{"formula": "LaY₂Rh₃", "sg": "P-3m1", "xc": "DFT-r2SCAN", "colour CIELAB (L*)": 72, "colour CIELAB (a*)": 5, "colour CIELAB (b*)": 2, "colour CIELAB (C*)": 6}
{"formula": "Nb₄Ru₇Ge₆", "sg": "Im-3m", "xc": "DFT-r2SCAN", "quadrupole coupling size (Ge) [MHz]": 1.72, "highest NQR line (Ge) [MHz]": 0.287}
{"formula": "epsilon1-Cu₃Ge", "xc": "DFT-r2SCAN", "states at the Fermi level [per eV per atom]": 0.26}
{"formula": "K₂Be₃SiAs₄", "sg": "C222", "xc": "DFT-r2SCAN", "formation energy [eV/atom]": -0.45}
{"formula": "C₁₀H₁₀N₁₂O₂Zn", "sg": "P2₁/c", "xc": "r2SCAN+rVV10", "nearest neighbours (O–H) [Å]": 0.98, "nearest neighbours (C–H) [Å]": 1.08, "nearest neighbours (N–N) [Å]": 1.31, "nearest neighbours (C–N) [Å]": 1.33, "nearest neighbours (Zn–O) [Å]": 2.08}
{"formula": "Ba2NBr", "sg": "R3m", "xc": "DFT-HSE06", "calculated least direct gap [eV]": 2.26, "calculated band gap with spin-orbit coupling [eV]": 2.24}
{"formula": "Cu₅SeS₂", "sg": "I4/mmm", "xc": "r2SCAN+rVV10", "nearest neighbours (Cu–S) [Å]": 2.24, "nearest neighbours (Cu–Se) [Å]": 2.65}
{"formula": "Ra₂SrSe₃", "sg": "P-3m1", "xc": "r2SCAN+rVV10 shifted to the HSE06 gap", "refractive index at 589 nm (across c)": 2.29, "refractive index at 589 nm (along c)": 2.30}
{"formula": "Y₃IrAg₂In₃", "sg": "P-62m", "xc": "DFT-r2SCAN", "volume [Å³/atom]": 22.6}
{"formula": "Ba₂AgBi", "sg": "Fm-3m", "xc": "r2SCAN+rVV10", "bulk over shear modulus": 1.73, "longitudinal sound speed [km/s]": 2.86, "transverse sound speed [km/s]": 1.63, "mean sound speed [km/s]": 1.82, "Debye temperature [K]": 163, "minimum lattice thermal conductivity [W/(m K)]": 0.31}
{"formula": "Zr₄InBi₂", "sg": "I-42d", "xc": "DFT-r2SCAN", "mean Bader basin volume (Zr) [Å³]": 18.4, "mean Bader basin volume (In) [Å³]": 29.6, "mean Bader basin volume (Bi) [Å³]": 32.7}
{"formula": "RaVS3", "sg": "Cmc21", "xc": "DFT-r2SCAN", "hole mass (along c) [m_e]": 2.8, "hole mass (along b) [m_e]": 5.3, "hole mass (along a) [m_e]": 7.4}